At the rVV10 level, a 2D sheet of VSnS4 (vanadium tin sulfide) (Pmn21, No. 31) (2L) shows a net magnetic moment μ of 0.1 μB per atom.

At the PBEsol level, the intermetallic Ti4CoZn3(110) surface (P4/mmm, No. 123) (slab thickness = 6.4 Å) shows a net magnetic moment μ of 0.2 μB per atom.

According to HSE06, Fe2Rh8Zn2Sn3Pb (I4/mmm, No. 139) has a net magnetic moment μ of 0.5 μB per atom.

According to r2SCAN+rVV10, intermetallic Fe3InSn2 (Cmmm, No. 65) (remark: not the ground state) has a net magnetic moment μ of 1.1 μB per atom.